Calculated properties

| compound | space group | functional | mean Bader charge (Y) [e] | mean Bader charge (S) [e] | mean Bader charge (Br) [e] |
|---|---|---|---|---|---|
| YSBr | Pmmn | r2SCAN+rVV10 | 2.06 | -1.35 | -0.71 |